hydroxylated m-HfO2(-111) (2.3 terminal OH nm⁻², 2.3 bridging OH nm⁻²), reaction O-H* + (O)2Hf(NMe2)2* → (O)3Hf(NMe2)* + HNMe2 (later ligand exchange; following O-H* + Hf(NMe2)4 → O-Hf(NMe2)3* + HNMe2 and then O-H* + O-Hf(NMe2)3* → (O)2Hf(NMe2)2* + HNMe2; the grafted Hf is bonded to four O of the surface), 1.31 nm² supercell; transition-state theory on ωB97M-V//r²SCAN+rVV10 (remark: r2SCAN+rVV10 missed its lab check on barriers; may be largely strain; the products lie above the transition state); log10 kIS→TS (k in s⁻¹, IS = start of the path) at 100 °C: 1.4; log10 kIS→TS (k in s⁻¹, IS = start of the path) at 200 °C: 3.7; log10 kIS→TS (k in s⁻¹, IS = start of the path) at 300 °C: 5.2; log10 kIS→TS (k in s⁻¹, IS = start of the path) at 400 °C: 6.3
pristine NiSi(010) in the Pnma setting with b as the smallest lattice parameter, C atom (in CH3Al; bonded to 3 H and Al) of reacted AlHMe2 (split into CH4Al (on Ni and Si) and CH3 (on Si)), 0.89 nm⁻² coverage; RPBE ΔSCF on r²SCAN+rVV10 geometries (remark: not checked against measurements; the thin slab distorts; the surface is metastable, as it has a lower form; other products may be lower); core-level C 1s binding-energy shift (relative to C bonded to 3 H and Al in gaseous AlHMe2, after adding the adsorbate-free surface's work function): -2.10 eV
N_O defect in a-In-Ga-Zn-O with a cation ratio of In:Ga:Zn = 1:1:4, avg. over sites; HSE06 (relaxed in HSE06) (remark: a learned potential made the glass; not checked against measurements, and a related check on crystals missed; the sites that gave a value needn't be typical); reaction energy for filling the oxygen vacancy with ½N2 (charge state 0 → -1, Fermi level at the CBM, negative if favorable): 0.36 eV; reaction energy for filling the oxygen vacancy with ½N2 (charge state +2 → -1, Fermi level at the CBM, negative if favorable): -0.15 eV
otherwise H-terminated Si(111), reaction Cl* + H* → HCl(g) (recombinative desorption) at two neighbouring top atoms (Ge-Cl and Ge-H), 1.15 nm² supercell; RPBE//r²SCAN+rVV10 (remark: r2SCAN+rVV10 missed its lab check on barriers; a state with two lone dangling bonds may have a lower, spin-polarized form; the saddle may be that of another motion); activation energy: 1.90 eV; reverse reaction barrier relative to the adsorbed product state: 0.02 eV; overall reaction barrier, maximum energy rise from any state to a subsequent state, including product desorption: 2.01 eV
Ta2AlC (space group P63/mmc), Co migration by the vacancy mechanism, on Al's site, paired with a vacancy of Al; optB86b-vdW on r²SCAN geometries (remark: not checked against measurements); binding energy of the solute–vacancy pair (positive values mean binding): -0.09 eV
reaction Al(dmap)I* → Al(dmap)* + I* on Al/Ni-terminated NiAl(110), dmap: 1-dimethylamino-2-propoxide; optB88-vdW//rev-vdW-DF2 (remark: the same calculation in rev-vdW-DF2 missed its lab check; the top lies below the separated reactants or products); barrier height from the adsorbed reactant to the transition state: 0.41 eV
phosphosilicate glass with one P to eight Si (modelled as Si32P4O74), one Ar atom, at one cell's bottleneck, in a ring of 8 Si, 2 P and 10 O atoms, centred 2.11 Å from the nearest atom of the undisturbed glass, closest contact Ar to O 2.81 Å; r²SCAN on r²SCAN+rVV10 geometries (remark: not checked against measurements; the glass is a bond-switching model); activation energy of permeability (peak of the lowest-barrier path across the glass, gas-phase reference): 1.21 eV; diffusion barrier (highest point on the lowest-barrier path through the glass, relative to the lowest-energy site): 1.24 eV
one Re atom on a freestanding ML h-BN membrane with a single N-site vacancy (V_N); r²SCAN+rVV10 (remark: this method missed its lab check; a second code binds it more weakly); binding strength at the deepest site, measured from the isolated atom (positive if bound): 5.55 eV; ETS (through-sheet penetration, free atom = 0): -1.82 eV
gaseous IrOCl3, name: trichlorooxoiridium; r²SCAN-D4//ωB97X-D3(BJ) (remark: not checked against measurements; a ground state's spin is unsure; lacks the spin-orbit correction); vertical photodetachment energy of the anion: 4.19 eV
substrate-free ZrO2 film with a thickness of 6 cation layers, cut parallel to the (100) plane of the polar Pca21 crystal, [001] polar axis, nitrogen replacing surface oxygen, 1 × (2 N for 3 O) per face per 26 Å²; HSE06 on r²SCAN+rVV10 geometries (remark: this method missed its lab check; the k-mesh can miss a band edge); ionization energy from the bulk VBM at the surface with the higher vacuum level: 8.30 eV; depth of the bulk valence band maximum below the lower of the two surface vacuum levels: 8.25 eV
individual C atom on an uncovered TiC(100) substrate; r²SCAN+rVV10; shortest distance to an C atom at the most stable adsorption site: 1.37 Å; adsorption height at the most stable site, measured from the clean surface's topmost atom: 0.72 Å; atoms-in-molecules (AIM) charge at the lowest-energy site: -0.77 e; size of the adatom's Hirshfeld spin moment at its lowest-energy binding site: 0.00 μB
Pca2₁ HfO2 with 6.25% In on cation sites, compensated by vacancies on 1.56% of O sites, one Hf30In2O63 quasi-random supercell as a single-domain (111) film, equibiaxial strain of -2%, Voigt axes set with 1 on the long axis and 3 on the polarization vector counted from the fluorite structure; r²SCAN+rVV10 (remark: not checked against measurements); piezoelectric constant e33: -1.50 C m⁻²; piezoelectric constant e31: -1.10 C m⁻²; piezoelectric constant e32: -1.31 C m⁻²; piezoelectric constant e15: -0.06 C m⁻²; piezoelectric constant e24: 0.67 C m⁻²
CCHCHCHCHC* ⟶ CHCHCHC* + CHC* dissociation on the mixed Ru/Si-terminated (110) facet of RuSi (CsCl type); rev-vdW-DF2 (remark: this method missed its lab check); barrier height from the adsorbed reactant to the transition state: 1.38 eV
the gas-phase dissociation NEtMe → CH3NCHCH3 + H, parent molecule: ethylmethylaminyl radical; ωB97M-V//ωB97X-D3(BJ) (remark: not checked against measurements); bond dissociation energy at 0 K: 1.26 eV
InGaZnO4 (amorphous, quench rate = 270 K/ps), free of defects; HSE06 ΔSCF on r²SCAN geometries (remark: such values missed their lab check; a learned potential made the glass); change in the mean binding-energy difference O 1s less In 3d (relative to crystalline In2O3, highest of 8 quenched samples): 0.16 eV; sample-to-sample variation (1σ) of the shift in the average O 1s minus In 3d binding-energy separation for 8 quenched samples: 0.07 eV; change in the mean binding-energy difference O 1s less Zn 2p (relative to crystalline ZnO, mean over 8 quenched samples): -0.35 eV; change in the mean binding-energy difference O 1s less Zn 2p (relative to crystalline ZnO, lowest of 8 quenched samples): -0.57 eV; change in the mean binding-energy difference O 1s less Zn 2p (relative to crystalline ZnO, highest of 8 quenched samples): -0.26 eV; sample-to-sample variation (1σ) of the shift in the average O 1s minus Zn 2p binding-energy separation for 8 quenched samples: 0.1 eV
individual Au atom on an uncovered GaN(10-10) substrate; HSE06+D3(BJ)//r²SCAN+rVV10 (remark: the same calculation in r2SCAN+rVV10 missed its lab check on metal adatoms); E_ads (vs. isolated atom, negative = bound): -1.999 eV
quartz (silica) (space group P3221, No. 154), B_Si–Sn_Si complex, charge -1, atom: O with 1 B at 1.48 Å and 1 Sn at 1.89 Å, 1.5 Å from the defect; PBEsol ΔSCF on r²SCAN geometries (remark: such values missed their lab check); O 1s core-level shift relative to the perfect crystal: -2.32 eV
Mo (molybdenum) (space group Im-3m, No. 229), Al_Mo-N_i pair, supercell size: 108 sites; PBEsol on rescaled r²SCAN geometries (remark: not checked against measurements; the interaction reaches far, so further shells and periodic images may matter); Eb of the most stable configuration found (Eb > 0 for attraction): 0.641 eV
dissociation of adsorbed CO into C* and O* on Ir(211); harmonic transition-state theory on r²SCAN+rVV10//rev-vdW-DF2 (remark: the same calculation in rev-vdW-DF2 missed its lab check on barriers); log10 of the rate constant of the forward reaction in s⁻¹ at 200 °C: -10.2; log10 of the rate constant of the forward reaction in s⁻¹ at 300 °C: -6.4; log10 of the rate constant of the forward reaction in s⁻¹ at 400 °C: -3.7; log₁₀(k_−1/s⁻¹), reverse step, per site with θ = 1 for each reacting adsorbate, T = 300 °C: 0.7; log10 of the probability of reaction per surface impingement from the gas at 300 °C: 0.0
the reaction C2H2* → CHC* + H* on Si-terminated tetragonal WSi2(112); r²SCAN+rVV10//rev-vdW-DF2 (remark: not checked against measurements); reaction energy at infinite separation of the adsorbed species: -0.39 eV
reaction HfHF(g) + e⁻ → HfH⁺(g) + F(g) + 2e⁻; B2GP-PLYP-D3(BJ)//ωB97X-D3(BJ) (remark: not checked against measurements); thermochemical onset at 0 K: 13.52 eV
Si(111), with one OH on each top Si atom, recoil ejection of H from the surface, 1.15 nm² slab at 0 K, H launched along the outward normal from 0.01 Å below the top atom, 1 bond to substrate O; DFT (r2SCAN); bond length d_H–O to the substrate before the impulse: 0.97 Å; atoms-in-molecules (AIM) charge on the kicked H before the impulse: 0.65 e; pre-recoil average Bader net charge of the oxygen atoms bonded to it: -1.46 e
gaseous YMe3, name: trimethylyttrium; ωB97M-V//ωB97X-D3(BJ); C 2p character of the orbital vacated on vertical ionization: 76 %; Y 4d character of the orbital vacated on vertical ionization: 10 %; C 2s character of the orbital vacated on vertical ionization: 6 %; fraction of the vertically ionized orbital outside the occupied free-atom shells: 4 %; √⟨r²⟩ of the orbital emptied upon vertical ionization: 2.1 Å
SiO2 film on the Si(001) substrate in model 3, added F atom (bonded to 1 Si at 1.58 Å; 5.4 Å into the amorphous SiO2 from the interface) at an O dangling bond (backed by one Si) with F in place of the O (charge 0; 5.4 Å into the amorphous SiO2 from the interface) in a stack; r²SCAN ΔSCF on HSE06 geometries (remark: atoms' shifts narrowly missed their lab check; one small model of the interface); F 1s BE (vs. Si VBM, calibrated to one measured peak): 686.72 eV